Calculated properties

Calculations on PdAuIn4 (P4/mmm) with PET-OMat-S (machine-learned potential) yield a Hill shear modulus of 25.05 GPa, a Hill-averaged Young's modulus of 65.44 GPa, a C11 of 88.58 GPa, a C12 of 36.96 GPa, a C13 of 42.51 GPa and a C33 of 84.71 GPa.
With DFT-PBEsol, we obtain for TaPtSi (P6₃mc) a cell volume per atom of 15.1 Å³ per atom.
Calculations on CsAsO₃ (Pmmn) with DFT (r2SCAN) yield a CBM effective mass of 0.55 mₑ.
Calculations on CsScS₂ (P6₃/mmc) (uniaxial strain ∥ [1-100]: -4.5%, transverse dimensions constant) with DFT-PBEsol (remark: without LO-TO splitting) yield a top zone-centre optical mode of 377 cm^-1.